DFT results

ordered PtSe1.8Te0.2 (space group P1, triclinic), Bi(Pt) defect (site 5 of 5), sublattice concentration 1/10 | r²SCAN+rVV10 | a-axis lattice constant 3.768 Å | lattice parameter b 6.582 Å | unit-cell edge length c 14.26 Å | avg. dopant–NN distance (6 neighbors) 2.867 Å | relative variation of the volume per atom 4.631 %
LiAuP2 (space group C2/m, monoclinic) | r2SCAN meta-GGA | a-axis lattice constant 9.234 Å | lattice parameter b 3.261 Å | unit-cell edge length c 5.660 Å | D_calc 5.755 g/cm³ | mean nearest-neighbour (NN) spacing 2.362 Å | conventional unit cell angle β 115.8 °
ordered Sb2Se0.5Te2.5 (space group R3m, rhombohedral) | r²SCAN+D3(BJ) | a-axis lattice constant 4.236 Å | unit-cell edge length c 61.18 Å
Sr2RhGa6, thin (10-10)-oriented layer, roughly 10 angstroms thick, using the ordered phase's crystallographic axes | DFT (PBEsol) | a-axis lattice constant 5.771 Å | lattice parameter b 5.996 Å | mean nearest-neighbour (NN) spacing 2.685 Å | separation of the outermost nuclei along the surface normal 9.043 Å